First-principles data

rev-vdW-DF2 predicts that an ordered monolayer of the thiol C11H25NS (R-SH → RS* + ½ H2, R = 11-aminoundecyl) on pristine (111) facet of Cu (grafting density 3.64 molecules/nm², 1 per simulation cell) (remark: this kind of calculation missed its lab check; without the metal adatoms that real thiolates bind; such tilts were far too large) has a tilt of the tails from the surface normal of 53 degrees.